a C dangling bond (backed by three Si) with added OH near the interface of Al2O3 on 4H-SiC(0001) (1.0 Å into the 4H-SiC from interface 2, the C face, (000-1), of 4H-SiC against Al2O3) was studied in HSE06 (remark: one site in one model; the site was built around H, so may be tight; a lower structure may be missing; includes a wider rearrangement of the stack; involves a charge that breaks a bond of the interface's own; its depth differs with its charge; not checked against measurements), where its passivation reaction energy (negative if exothermic) exchanging atoms with O2 molecules and H2 molecules (Fermi level at mid-gap of 4H-SiC) equals -4.02 eV and its passivation reaction energy (negative if exothermic) from H2O, releasing 1/2 H2 (Fermi level at mid-gap of 4H-SiC) equals -1.40 eV.
a Si dangling bond (backed by two O and one Si) with added OH near the interface of SiO2 on Si(111) (distance from interface 1 into the amorphous SiO₂: 1.4 Å) was studied in HISS (remark: one site in one model; the site was built around H, so may be tight; a lower structure may be missing; not checked against measurements), where its passivation reaction energy (negative if exothermic) exchanging atoms with O2 molecules and H2 molecules (Fermi level at mid-gap of Si) equals -5.47 eV and its passivation reaction energy (negative if exothermic) from H2O, releasing 1/2 H2 (Fermi level at mid-gap of Si) equals -2.71 eV.